DFT results

Ti$_{2}$SiGe in Pmma, no. 51, substitutional antimony impurity at the silicon site (Sb$_\text{Si}$), 25% Sb substitution / r2SCAN meta-GGA / D(E) averaged from about 0.4 eV below to about 0.4 eV above E$_{F}$: 0.573 states/eV per atom
Cu$_{4}$SiGeO$_{8}$ in I-4m2, no. 119 / DFT (PBEsol) / D(E) averaged from about 0.4 eV below to about 0.4 eV above E$_{F}$: 0.511 states/eV per atom / mixing enthalpy with respect to I41/amd Cu$_{2}$SiO$_{4}$ and I41/amd Cu$_{2}$GeO$_{4}$: 10.35 meV atom⁻¹